Computed values

With rev-vdW-DF2//r²SCAN+rVV10, we obtain for the reaction Hf(NMe2)4 → C8H23HfN4* + H* (by C-H scission; Hf(NMe2)4 = tetrakis(dimethylamido)hafnium) at a full inhibitor layer of 1,2,4-triazole (bound by triazole → C2H3N3*; 3.8 per nm²), less one molecule per cell, on bare Ru(0001) surface (slab cell with a surface area of 1.57 nm²) (remark: not checked against measurements) an energy change of reaction from isolated reactants to adsorbed products of -1.18 eV.
With r²SCAN+rVV10//rev-vdW-DF2, we obtain for the reaction Mo((CH3)3CN)2(N(CH3)2)* → Mo((CH3)3CN)2* + N(CH3)2* on Mo(321) (remark: this method puts whole depositions too far uphill) an energy of reaction with all species adsorbed separately of -1.34 eV.